DFT results

Task: estimate the LAK result for LiPd2Sn [Fm-3m] (remark: not checked against measurements; the lattice has imaginary phonons at 295 K in one or more functionals).
Answer: ballistic-limit conductance per cross-sectional area, current crossing the (001) plane 0.907 ×10¹⁵ S/m², ballistic-limit conductance per cross-sectional area, current crossing the (110) plane 0.899 ×10¹⁵ S/m², ballistic-limit conductance per cross-sectional area, current crossing the (111) plane 0.919 ×10¹⁵ S/m² and average Sharvin conductance per unit area over all plane orientations 0.907 ×10¹⁵ S/m²

Task: estimate the hybrid DFT (HSE06) result for YIrSi [Pnma] (geometry optimized at the r²SCAN level, axis convention b < a < c).
Answer: ballistic-limit conductance per cross-sectional area, current crossing the (001) plane 0.180 ×10¹⁵ S/m², ballistic-limit conductance per cross-sectional area, current crossing the (100) plane 0.148 ×10¹⁵ S/m², ballistic-limit conductance per cross-sectional area, current crossing the (010) plane 0.236 ×10¹⁵ S/m², ballistic-limit conductance per cross-sectional area, current crossing the (110) plane 0.218 ×10¹⁵ S/m², ballistic-limit conductance per cross-sectional area, current crossing the (101) plane 0.166 ×10¹⁵ S/m² and ballistic-limit conductance per cross-sectional area, current crossing the (011) plane 0.238 ×10¹⁵ S/m²

Task: estimate the LAK result for AgTe<sub>3</sub> [Im-3m] (crystal structure from r2SCAN) (remark: without dispersion, so weakly bound layers or chains may lie too far apart; the lattice has imaginary phonons at 295 K in one or more functionals).
Answer: ballistic-limit conductance per cross-sectional area, current crossing the (001) plane 0.512 ×10¹⁵ S/m², ballistic-limit conductance per cross-sectional area, current crossing the (110) plane 0.609 ×10¹⁵ S/m² and ballistic-limit conductance per cross-sectional area, current crossing the (111) plane 0.666 ×10¹⁵ S/m²

Q: What does DFT (r2SCAN) give for Li<sub>2</sub>PtH<sub>2</sub> [Immm] (r2SCAN-optimized geometry with lattice parameters a < b < c)?
A: The ballistic-limit conductance per cross-sectional area, current crossing the (001) plane is 0.0615 ×10¹⁵ S/m², the ballistic-limit conductance per cross-sectional area, current crossing the (100) plane is 0.360 ×10¹⁵ S/m², the ballistic-limit conductance per cross-sectional area, current crossing the (010) plane is 0.268 ×10¹⁵ S/m², the ballistic-limit conductance per cross-sectional area, current crossing the (110) plane is 0.369 ×10¹⁵ S/m², the ballistic-limit conductance per cross-sectional area, current crossing the (101) plane is 0.345 ×10¹⁵ S/m² and the ballistic-limit conductance per cross-sectional area, current crossing the (011) plane is 0.255 ×10¹⁵ S/m².

Task: estimate the DFT (PBEsol) result for SrHg<sub>2</sub>In<sub>2</sub> [I4/mmm] (crystal structure from r2SCAN).
Answer: ballistic-limit conductance per cross-sectional area, current crossing the (001) plane 0.415 ×10¹⁵ S/m², ballistic-limit conductance per cross-sectional area, current crossing the (100) plane 0.554 ×10¹⁵ S/m², ballistic-limit conductance per cross-sectional area, current crossing the (110) plane 0.541 ×10¹⁵ S/m², ballistic-limit conductance per cross-sectional area, current crossing the (101) plane 0.556 ×10¹⁵ S/m² and ballistic-limit conductance per cross-sectional area, current crossing the (111) plane 0.540 ×10¹⁵ S/m²

Task: estimate the DFT (PBEsol) result for T′-La2PdO4 [I4/mmm] (r2SCAN structure) (remark: it has a gap, or nearly one, in some functional, so may be no metal).
Answer: ballistic-limit conductance per cross-sectional area, current crossing the (001) plane 0.0107 ×10¹⁵ S/m², ballistic-limit conductance per cross-sectional area, current crossing the (100) plane 0.285 ×10¹⁵ S/m², ballistic-limit conductance per cross-sectional area, current crossing the (110) plane 0.294 ×10¹⁵ S/m², ballistic-limit conductance per cross-sectional area, current crossing the (101) plane 0.271 ×10¹⁵ S/m² and ballistic-limit conductance per cross-sectional area, current crossing the (111) plane 0.286 ×10¹⁵ S/m²

Q: What does DFT (PBEsol) give for FeB-type YPt [Pnma] (r2SCAN-relaxed structure, b < c < a)?
A: The ballistic-limit conductance per cross-sectional area, current crossing the (111) plane is 0.472 ×10¹⁵ S/m².

Q: What does DFT (r2SCAN) give for HfI3 [P63/mcm] (r2SCAN structure) (remark: without dispersion, so weakly bound layers or chains may lie too far apart)?
A: The ballistic-limit conductance per cross-sectional area, current crossing the (0001) plane is 0.177 ×10¹⁵ S/m², the ballistic-limit conductance per cross-sectional area, current crossing the (10-10) plane is 0.0400 ×10¹⁵ S/m², the ballistic-limit conductance per cross-sectional area, current crossing the (11-20) plane is 0.0397 ×10¹⁵ S/m² and the ballistic-limit conductance per cross-sectional area, current crossing the (10-11) plane is 0.138 ×10¹⁵ S/m².

Task: estimate the DFT (PBEsol) result for RhSn2 [Cmce] (r2SCAN structure, axes b < c < a).
Answer: ballistic-limit conductance per cross-sectional area, current crossing the (111) plane 0.374 ×10¹⁵ S/m²

Task: estimate the TASK result for Pd<sub>2</sub>In<sub>3</sub> [P-3m1] (remark: not checked against measurements).
Answer: ballistic-limit conductance per cross-sectional area, current crossing the (0001) plane 0.421 ×10¹⁵ S/m², ballistic-limit conductance per cross-sectional area, current crossing the (10-10) plane 0.538 ×10¹⁵ S/m², ballistic-limit conductance per cross-sectional area, current crossing the (11-20) plane 0.523 ×10¹⁵ S/m², ballistic-limit conductance per cross-sectional area, current crossing the (10-11) plane 0.516 ×10¹⁵ S/m² and average Sharvin conductance per unit area over all plane orientations 0.505 ×10¹⁵ S/m²

Task: estimate the DFT (r2SCAN) result for LuRuB<sub>2</sub> [Pnma] (geometry optimized at the r²SCAN level, axis convention b < a < c).
Answer: ballistic-limit conductance per cross-sectional area, current crossing the (111) plane 0.350 ×10¹⁵ S/m²

Q: What does r2SCAN+SOC give for SrMg<sub>2</sub>Pd [Cmcm] (r²SCAN meta-GGA geometry, axes labelled b, c, a from longest to shortest)?
A: The ballistic-limit conductance per cross-sectional area, current crossing the (001) plane is 0.555 ×10¹⁵ S/m², the ballistic-limit conductance per cross-sectional area, current crossing the (100) plane is 0.444 ×10¹⁵ S/m², the ballistic-limit conductance per cross-sectional area, current crossing the (010) plane is 0.299 ×10¹⁵ S/m², the ballistic-limit conductance per cross-sectional area, current crossing the (110) plane is 0.454 ×10¹⁵ S/m², the ballistic-limit conductance per cross-sectional area, current crossing the (101) plane is 0.503 ×10¹⁵ S/m² and the ballistic-limit conductance per cross-sectional area, current crossing the (011) plane is 0.504 ×10¹⁵ S/m².